Simulation summary

HSE06 predicts that the MgBe₂Se₃(010) surface [Cc, monoclinic] (17.3 Å film) has a surface formation energy of 0.5 J/m2.

PET-OMat-S (machine-learned potential) gives the HfZrCN(100) surface [I4̄m2, tetragonal] (9.2 Å film) a surface formation energy of 1.3 J/m2.

PBEsol predicts that the TiAuCuIn(110) surface [F4̄3m, cubic] (6.8 Å film) has a surface formation energy of 1.3 J/m2.

LDA gives the TaNb₂Mo₅(100) surface [I4/mmm, tetragonal] (4.5 Å film) (remark: doubtful: it includes the strain energy of another functional's geometry) a surface formation energy of 3.2 J/m2.

PET-MAD-S 1.6 (machine-learned potential) gives the Cs₂PbSbH(010) surface [P2₁/m, monoclinic] (13.9 Å film) a surface formation energy of 0.3 J/m2.

r²SCAN+rVV10 gives the K₂CuVSe₄(100) surface [Fddd, orthorhombic] (4.2 Å film) (remark: doubtful: it includes the strain energy of another functional's geometry) a surface formation energy of 0.8 J/m2.

r²SCAN+D3(BJ)-ATM predicts that the Ag₅Al₂(0001) surface [R3̄m, rhombohedral] (15.8 Å film) (remark: doubtful: it includes the strain energy of another functional's geometry) has a surface formation energy of 1.1 J/m2.

HSE06 predicts that the (111) surface of YbTl3 [Pm-3m] (10.9 Å film) (remark: doubtful: it includes the strain energy of another functional's geometry) has a surface formation energy of 0.4 J/m2.

EAM (force field) predicts that the (110) surface of Au4Ag3 [Immm] (11.7 Å film) has a surface formation energy of 0.9 J/m2.

EAM (force field) gives the Fe₂PdNi(100) surface [I4/mmm, tetragonal] (9.0 Å film) a surface formation energy of 1.7 J/m2.

PET-OMAD-S (machine-learned potential) gives the Cs₂PbCl₂Br₂(100) surface [I4/mmm, tetragonal] (11.2 Å film) a surface formation energy of 0.1 J/m2.

PBEsol predicts that the CaLa₂Cu₂O₆(101) surface [I4/mmm, tetragonal] (3.7 Å film) has a surface formation energy of 1.0 J/m2.

MACE-MPA-0 (machine-learned potential) gives the (100) surface of PuOCl [P4/nmm] (5.9 Å film) a surface formation energy of 0.7 J/m2.

HISS gives the (10-10) surface of IrPd2Te6 [P-31m] (6.2 Å film) (remark: doubtful: it includes the strain energy of another functional's geometry) a surface formation energy of 0.6 J/m2.

HSE12s predicts that the (100) surface of Ti3Ge [Cmcm] (9.0 Å film) (remark: doubtful: it includes the strain energy of another functional's geometry) has a surface formation energy of 2.5 J/m2.

HISS gives the La₃Cu₂Zn(110) surface [P4/mmm, tetragonal] (7.7 Å film) (remark: doubtful: it includes the strain energy of another functional's geometry) a surface formation energy of 0.9 J/m2.

SevenNet-0 (machine-learned potential) gives the Rb₂SrSnTe₄(001) surface [I4̄2m, tetragonal] (8.0 Å film) a surface formation energy of 0.3 J/m2.

SevenNet-0 (machine-learned potential) predicts that the (010) surface of Sr2ScBiO6 [P21/c] (11.6 Å film) has a surface formation energy of 1.0 J/m2.

LDA predicts that the SnS(001) surface [P4/nmm, tetragonal] (17.2 Å film) (remark: doubtful: it includes the strain energy of another functional's geometry) has a surface formation energy of 0.4 J/m2.

r²SCAN+rVV10 predicts that the NbWMo₂(010) surface [Immm, orthorhombic] (9.0 Å film) has a surface formation energy of 3.3 J/m2.

HSEsol predicts that the Hf₄ZrC₅(110) surface [I4/m, tetragonal] (10.3 Å film) (remark: doubtful: it includes the strain energy of another functional's geometry) has a surface formation energy of 3.0 J/m2.

r2SCAN gives the Pb₄O₂SBr₂(010) surface [C2/m, monoclinic] (4.1 Å film) a surface formation energy of 0.3 J/m2.

r2SCAN predicts that the Hf₂ZrC₃(110) surface [I4/mmm, tetragonal] (6.9 Å film) has a surface formation energy of 1.8 J/m2.

SG4 gives the (010) surface of CsPbAs [R3m] (10.9 Å film) (remark: doubtful: it includes the strain energy of another functional's geometry) a surface formation energy of 0.3 J/m2.